| Formula | Case | Theory | Remark | Initial-state oxygen 1s core-electron binding energy minus its mean value in the film without defects [eV] | ΔE$_{B}$(O 1s, initial state) with respect to the same site in the defect-free cell [eV] |
|---|---|---|---|---|---|
| amorphous InGaZnO$_{4}$ | O atom (bonded to 3 In; 3.17 Å from the defect) at an O vacancy (charge 0; the missing O was bonded to 2 In and 1 Ga; nearest metals Ga at 1.7 Å, In at 1.9 Å, In at 2.7 Å, In at 3.5 Å and In at 3.6 Å) | DFT-r2SCAN | not checked against measurements; a learned potential made the glass; with the core hole its sign may differ | -0.42 | -0.04 |